DFT results

[rev-vdW-DF2] Rh(CH2CHCH)/Rh(211): shortest Rh(adsorbate)–Rh(surface) bond length = 2.53 angstrom, minimum bond length from adsorbed-species carbon to surface rhodium = 2.06 angstrom, intra-adsorbate Rh–C bond length = 2.01 angstrom, intra-adsorbate C–H bond length = 1.10 angstrom, d_C–C of the adsorbed species = 1.44 angstrom